Simulation summary

| Formula | Case | Theory | Remark | Result |
|---|---|---|---|---|
| 4H-SiC | C$_{\mathrm{Si}}$-Al$_{\mathrm{Si}}$ associate, 4H polytype, charge -1, C1 symmetry, local vibrational mode: the highest of 3, mostly of atoms other than the defect's C, in a phonon gap | r2SCAN meta-GGA | - | share of the mode's kinetic energy (on a C 1.68 Å from the defect's C) 0.30; share of the mode's kinetic energy (on a C 1.69 Å from the defect's C) 0.18; share of the mode's kinetic energy (on a C 1.71 Å from the defect's C) 0.09; share of the mode's kinetic energy (on the defect's C) 0.06; share of the mode's kinetic energy (on a C 1.63 Å from the defect's C) 0.03 |
| α-quartz SiO$_2$ | Li$_{\mathrm{i}}$-B$_{\mathrm{Si}}$ associate, charge 0, C1 but nearly C2 symmetry, local vibrational mode: the 4th highest of 4, in a phonon gap | r2SCAN meta-GGA | may lie within the host's longitudinal optical band | share of the mode's kinetic energy (on the defect's B) 0.66; share of the mode's kinetic energy (on a nearby Si, the higher in share of 2 such) 0.04; share of the mode's kinetic energy (on a nearby Si, the lower in share of 2 such) 0.04; share of the mode's kinetic energy (on an O 1.52 Å from the defect's B, the higher in share of 2 such) 0.03; share of the mode's kinetic energy (on an O 1.52 Å from the defect's B, the lower in share of 2 such) 0.03; share of the mode's kinetic energy (on an O 1.44 Å from the defect's B, the higher in share of 2 such) 0.03 |